Calculated properties

crystal & symmetry & system & theory & remark & Zr 3d E$_{B}$(defective) − E$_{B}$(pristine) in the initial-state picture for an atom 2.4 Å from the defect centre [eV] & Zr 3d E$_{B}$(defective) − E$_{B}$(pristine) in the initial-state picture for an atom 2.5 Å from the defect centre [eV] & Hf 4f E$_{B}$(defective) − E$_{B}$(pristine) in the initial-state picture for an atom 3.7 Å from the defect centre [eV] & Hf 4f E$_{B}$(defective) − E$_{B}$(pristine) in the initial-state picture for an atom 4.6 Å from the defect centre [eV] \\
\hline
ordered Hf$_{0.5}$Zr$_{0.5}$O$_{2}$ & Pc, No. 7 & pair made of C substituting for O and Y substituting for Hf (C$_{\mathrm{O}}$–Y$_{\mathrm{Hf}}$), polar orthorhombic phase, alternating Hf/Zr (001) layers, charge state +1, O site coordinated by 2 Zr (2.04–2.16 Å) and 1 Hf (2.13 Å) & r2SCAN meta-GGA & such values missed their lab check, which had only other elements & -0.78 & -0.36 & 0.35 & 0.35 \\